{"compound": "AlBNP", "space_group": "P3m1, #156", "method": "PET-OMat-S (machine-learned potential)", "enthalpy of formation [eV atom⁻¹]": -0.8}
{"compound": "Rb4FeGe2O7", "space_group": "P-1, #2", "method": "PBE+U", "largest local spin magnetic moment μ_spin [Bohr magnetons]": 3.730}